Computed values

With HSE06 ΔSCF on r2SCAN geometries, we obtain for a vacancy of O next to interstitial H in InGaZnO4 (P2/m) (Ga and Zn ordered in rows, charge +1, on the O site with 2 Ga at 1.88 to 2.15 Å and 2 Zn at 1.97 Å, atom: Zn with 4 O at 1.96 to 2.20 Å, 2.0 Å from the defect) (remark: such values missed their lab check, which had only other elements) a Zn 2p core-level shift relative to the perfect crystal of 0.89 eV.

With r2SCAN ΔSCF, we obtain for the (F_O + Zn_In) complex in c-indium oxide (charge 0, on the In site with 6 O at 2.13 to 2.23 Å, atom: Zn with 5 O at 2.04 to 2.23 Å and 1 F at 2.61 Å, part of the defect) (remark: such values missed their lab check, which had only other elements) a Zn 2p core-level binding energy shift relative to substitutional Zn on the In site in charge state -1 of 0.58 eV, an initial-state term of ΔEB(Zn 2p) (reference: Zn on the In site, defect charge -1) of 0.65 eV and a core-hole screening contribution to the Zn 2p binding-energy shift with respect to substitutional Zn_In with charge -1 of -0.07 eV.

With HSE06 ΔSCF on r2SCAN geometries, we obtain for a Zn atom (neighbours O at 2.00, 2.01 and 2.08 Å; H at 1.58 Å; nearest metal Zn at 3.08 Å; 1.58 Å from the defect) at interstitial H (charge -1; as H on metal; nearest metals Zn at 1.6 Å, Zn at 1.9 Å, Zn at 2.8 Å, Zn at 3.0 Å and In at 3.1 Å) in amorphous indium gallium zinc oxide with an atomic ratio of In:Ga:Zn = 2:1:3 (remark: not checked against measurements; a learned potential made the glass; the structure isn't a minimum in HSE06; usually not the lowest form at this charge; without the cell's charged background, about 0.2 eV higher per unit of positive charge) a ΔBE(Zn 2p) relative to the Zn mean in the defect-free film of 0.64 eV.

Calculations on a Zn atom (neighbours O at 1.97, 2.00 and 2.07 Å; H at 1.65 Å; nearest metal Zn at 2.67 Å; 1.65 Å from the defect) at interstitial H (charge -1; as H on metal; nearest metals Zn at 1.6 Å, In at 1.9 Å, Zn at 2.4 Å, Zn at 2.7 Å and In at 2.8 Å) in amorphous InZnO_x (In/Zn = 1/1) with r2SCAN ΔSCF (remark: not checked against measurements; a learned potential made the glass; usually not the lowest form at this charge; without the cell's charged background, about 0.2 eV higher per unit of positive charge) yield a ΔBE(Zn 2p) relative to the Zn mean in the defect-free film of 0.23 eV.

With HSE06 ΔSCF on r2SCAN geometries, we obtain for a Zn atom (neighbours O at 2.01, 2.09 and 2.13 Å; H at 1.76 and 1.85 Å; nearest metal Zn at 2.88 Å; 1.74 Å from the defect) at an O vacancy holding two H (charge 0; as two H on metals; the missing O was bonded to 4 In and 1 Zn; nearest metals Zn at 1.7 Å, In at 2.4 Å, In at 2.6 Å, In at 2.7 Å and In at 2.7 Å) in amorphous In-Zn oxide (In:Zn = 5:1) (remark: not checked against measurements; a learned potential made the glass) a ΔBE(Zn 2p) relative to the Zn mean in the defect-free film of 0.31 eV.

With LAK ΔSCF on r2SCAN geometries, we obtain for a Zn atom (neighbours O at 1.95, 2.02, 2.03, 2.10 and 2.33 Å; nearest metal Ga at 2.80 Å) in amorphous indium gallium zinc oxide with an atomic ratio of In:Ga:Zn = 1:4:1 (pristine, quenched model 2) (remark: not checked against measurements; a learned potential made the glass) a ΔBE(Zn 2p) relative to the Zn mean in the defect-free film of 0.11 eV.

Calculations on a Zn atom (neighbours O at 2.00, 2.00, 2.02, 2.05 and 2.44 Å; nearest metal Zn at 2.90 Å; 2.25 Å from the defect) at an O vacancy (charge +2; the missing O was bonded to 2 In and 2 Zn; nearest metals Zn at 2.3 Å, In at 2.4 Å, Zn at 2.5 Å, In at 2.6 Å and Zn at 3.0 Å) in amorphous indium gallium zinc oxide with an atomic ratio of In:Ga:Zn = 5:1:6 with LAK ΔSCF on r2SCAN geometries (remark: not checked against measurements; a learned potential made the glass; without the cell's charged background, about 0.2 eV higher per unit of positive charge) yield a ΔBE(Zn 2p) relative to the Zn mean in the defect-free film of 0.45 eV.

Calculations on a Zn atom (neighbours O at 1.94, 1.96, 1.98 and 2.02 Å; nearest metal Zn at 2.92 Å) in amorphous In-Zn oxide (In:Zn = 1:3) (defect-free, quenched sample 2) with r2SCAN ΔSCF (remark: not checked against measurements; a learned potential made the glass) yield a ΔBE(Zn 2p) relative to the Zn mean in the defect-free film of 0.12 eV.

Calculations on a Zn atom (neighbours O at 2.00, 2.01, 2.07, 2.11 and 2.16 Å; nearest metal In at 2.81 Å) in amorphous In-Ga-Zn oxide (In:Ga:Zn = 4:1:1) (defect-free, quenched sample 3) with LAK ΔSCF on r2SCAN geometries (remark: not checked against measurements; a learned potential made the glass) yield a ΔBE(Zn 2p) relative to the Zn mean in the defect-free film of 0.06 eV.

With r2SCAN ΔSCF, we obtain for a Zn atom (neighbours O at 1.92, 1.97, 1.98 and 2.17 Å; nearest metal In at 2.91 Å) in amorphous indium gallium zinc oxide with an atomic ratio of In:Ga:Zn = 5:1:3 (pristine, quenched model 4) (remark: not checked against measurements; a learned potential made the glass) a ΔBE(Zn 2p) relative to the Zn mean in the defect-free film of 0.57 eV.

With HSE06 ΔSCF on r2SCAN geometries, we obtain for a Zn atom (neighbours O at 1.91, 1.91 and 1.95 Å; H at 1.83 Å; nearest metal In at 3.00 Å; 1.83 Å from the defect) at an O vacancy holding one H (charge +1; as H on metal; the missing O was bonded to 2 In and 2 Zn; nearest metals Zn at 1.9 Å, In at 2.1 Å, In at 2.3 Å, Zn at 2.9 Å and Zn at 3.5 Å) in amorphous InZnO_x (In/Zn = 1/2) (remark: not checked against measurements; a learned potential made the glass; without the cell's charged background, about 0.2 eV higher per unit of positive charge) a ΔBE(Zn 2p) relative to the Zn mean in the defect-free film of 0.38 eV.

With LAK ΔSCF on r2SCAN geometries, we obtain for a Zn atom (neighbours O at 1.83, 1.87, 1.96 and 2.31 Å; nearest metal Zn at 2.80 Å; 2.4 Å from the defect) at interstitial H (charge +1; as a hydroxyl; nearest metals Zn at 2.4 Å, Ga at 2.5 Å, In at 2.7 Å, Zn at 2.8 Å and Ga at 3.1 Å) in amorphous In-Ga-Zn oxide (In:Ga:Zn = 2:1:1) (remark: not checked against measurements; a learned potential made the glass; without the cell's charged background, about 0.2 eV higher per unit of positive charge) a ΔBE(Zn 2p) relative to the Zn mean in the defect-free film of 0.20 eV.

With r2SCAN ΔSCF, we obtain for a metal with a share of the trapped electrons at an O vacancy holding one H (charge -1; with two electrons trapped on metals) in amorphous GaZnO_x (Ga/Zn = 1/5) (remark: not checked against measurements; a learned potential made the glass; without the cell's charged background, about 0.2 eV higher per unit of positive charge; some sites may ionize in a larger cell; most sites are probably less stable than at charge +1) an average Zn 2p chemical shift at 9 zinc sites from the mean zinc binding energy in the defect-free film of 0.01 eV, a Zn 2p BE shift vs. the defect-free film's Zn mean (lowest of 9 Zn sites) of -0.49 eV and a maximum ΔEB(Zn 2p) over 9 Zn-occupied sites, referenced to the mean for Zn in the defect-free film of 0.61 eV.

Calculations on a V_O center in wurtzite zinc oxide (charge +2, atom: Zn with 3 O at 1.89 to 1.90 Å, 2.4 Å from the defect) with PBEsol ΔSCF on r2SCAN geometries (remark: such values missed their lab check, which had only other elements) yield a Zn 2p core-level shift relative to the perfect crystal of 1.60 eV.

With r2SCAN ΔSCF, we obtain for a Zn atom (neighbours O at 1.95, 1.96, 2.00 and 2.08 Å; nearest metal Zn at 2.97 Å; 2.32 Å from the defect) at interstitial H (charge +1; as a hydroxyl; nearest metals Zn at 2.3 Å, Zn at 2.3 Å, In at 2.6 Å, In at 2.9 Å and In at 3.0 Å) in amorphous In-Ga-Zn oxide (In:Ga:Zn = 3:1:2) (remark: not checked against measurements; a learned potential made the glass; without the cell's charged background, about 0.2 eV higher per unit of positive charge) a ΔBE(Zn 2p) relative to the Zn mean in the defect-free film of 0.41 eV.

Calculations on a Zn atom (neighbours O at 1.90, 1.92, 1.93 and 2.14 Å; nearest metal Zn at 2.84 Å; 2.73 Å from the defect) at interstitial H (charge +1; as a hydroxyl; nearest metals Ga at 2.5 Å, Zn at 2.7 Å, In at 2.8 Å, Ga at 3.4 Å and Ga at 3.4 Å) in amorphous indium gallium zinc oxide with an atomic ratio of In:Ga:Zn = 1:3:2 with LAK ΔSCF on r2SCAN geometries (remark: not checked against measurements; a learned potential made the glass; without the cell's charged background, about 0.2 eV higher per unit of positive charge) yield a ΔBE(Zn 2p) relative to the Zn mean in the defect-free film of 0.19 eV.

With HSE06 ΔSCF on r2SCAN geometries, we obtain for a Zn atom (neighbours O at 1.93, 1.94 and 1.99 Å; H at 1.72 and 1.90 Å; nearest metal Ga at 2.91 Å; 1.72 Å from the defect) at an O vacancy holding two H (charge 0; as two H on metals; the missing O was bonded to 2 In and 2 Zn; nearest metals Zn at 1.8 Å, In at 2.2 Å, In at 2.4 Å, Zn at 3.0 Å and Ga at 3.4 Å) in amorphous indium gallium zinc oxide with an atomic ratio of In:Ga:Zn = 1:1:2 (remark: not checked against measurements; a learned potential made the glass) a ΔBE(Zn 2p) relative to the Zn mean in the defect-free film of -0.57 eV.

Calculations on a Zn atom (neighbours O at 1.90, 1.92, 1.99 and 2.13 Å; nearest metal Zn at 2.83 Å; 2.36 Å from the defect) at interstitial H (charge +1; as a hydroxyl; nearest metals Zn at 2.3 Å, Zn at 2.4 Å, Zn at 2.4 Å, Zn at 2.6 Å and Zn at 2.7 Å) in amorphous In-Ga-Zn oxide (In:Ga:Zn = 1:1:4) with HSE06 ΔSCF on r2SCAN geometries (remark: not checked against measurements; a learned potential made the glass; includes a lasting rearrangement of the glass; without the cell's charged background, about 0.2 eV higher per unit of positive charge) yield a ΔBE(Zn 2p) relative to the Zn mean in the defect-free film of -0.20 eV.

Calculations on a Zn atom (neighbours O at 1.87, 1.97, 2.03 and 2.05 Å; nearest metal Zn at 2.76 Å) in amorphous indium gallium zinc oxide with an atomic ratio of In:Ga:Zn = 4:2:3 (pristine, quenched model 2) with HSE06 ΔSCF on r2SCAN geometries (remark: not checked against measurements; a learned potential made the glass) yield a ΔBE(Zn 2p) relative to the Zn mean in the defect-free film of 0.08 eV.

With LAK ΔSCF on r2SCAN geometries, we obtain for a Zn atom (with a share of the trapped electrons; neighbours O at 1.95, 2.02 and 2.27 Å; nearest metal In at 2.60 Å; 3.53 Å from the defect) at interstitial H (charge -1; as a hydroxyl; nearest metals Zn at 2.4 Å, Zn at 2.5 Å, Zn at 2.6 Å, Ga at 2.6 Å and Zn at 3.0 Å) in amorphous indium gallium zinc oxide with an atomic ratio of In:Ga:Zn = 1:3:6 (remark: not checked against measurements; a learned potential made the glass; metals trap two of the electrons, and in HSE06 such forms are almost never as stable as charge +1; includes a lasting rearrangement of the glass; without the cell's charged background, about 0.2 eV higher per unit of positive charge) a ΔBE(Zn 2p) relative to the Zn mean in the defect-free film of -0.06 eV.

With LAK ΔSCF on r2SCAN geometries, we obtain for a Zn atom (neighbours O at 1.91, 1.99, 1.99 and 2.01 Å; nearest metal Zn at 2.83 Å; 3.65 Å from the defect) at interstitial H (charge +1; as a hydroxyl; nearest metals Zn at 2.5 Å, Zn at 2.5 Å, Zn at 2.5 Å, In at 2.6 Å and In at 2.7 Å) in amorphous In-Ga-Zn oxide (In:Ga:Zn = 2:1:2) (remark: not checked against measurements; a learned potential made the glass; the structure isn't a minimum in HSE06; without the cell's charged background, about 0.2 eV higher per unit of positive charge) a ΔBE(Zn 2p) relative to the Zn mean in the defect-free film of -0.09 eV.

With r2SCAN ΔSCF, we obtain for a Zn atom (neighbours O at 1.89, 1.92, 1.95 and 2.09 Å; nearest metal Ga at 2.91 Å; 2.39 Å from the defect) at interstitial H (charge +1; as a hydroxyl; nearest metals Zn at 2.4 Å, Zn at 2.6 Å, In at 2.7 Å, In at 2.7 Å and In at 2.8 Å) in amorphous In-Ga-Zn oxide (In:Ga:Zn = 2:2:1) (remark: not checked against measurements; a learned potential made the glass; without the cell's charged background, about 0.2 eV higher per unit of positive charge) a ΔBE(Zn 2p) relative to the Zn mean in the defect-free film of 0.13 eV.

With PBEsol ΔSCF on HSE06 geometries, we obtain for a Zn atom (bonded to 4 O at 1.90 to 2.29 Å; 2.2 Å from the defect's centre; 3.3 Å into the amorphous In3GaZn2O8 from the interface) at an O vacancy (charge +2; 2.8 Å into the amorphous In3GaZn2O8 from the interface) in a stack of amorphous Al2O3 on amorphous In3GaZn2O8 (remark: atoms' shifts narrowly missed their lab check; one small model of the interface; includes a wider rearrangement of the stack; atoms move off their sites) a Zn 2p core-level shift with respect to the mean binding energy in the interior of a-In3GaZn2O8 without the defect of 0.92 eV, an initial-state Zn 2p CLS vs. the mean line of the defect-free a-In3GaZn2O8 interior of 0.91 eV and a final-state term in ΔEB(Zn 2p), taking the interior mean of the defect-free amorphous In3GaZn2O8 as zero of 0.01 eV.

With HSE06 ΔSCF on r2SCAN geometries, we obtain for a Zn atom (neighbours O at 1.91, 1.93, 2.00 and 2.06 Å; nearest metal In at 2.84 Å) in amorphous In-Ga-Zn oxide (In:Ga:Zn = 10:1:1) (defect-free, quenched sample 3) (remark: not checked against measurements; a learned potential made the glass) a ΔBE(Zn 2p) relative to the Zn mean in the defect-free film of 0.43 eV.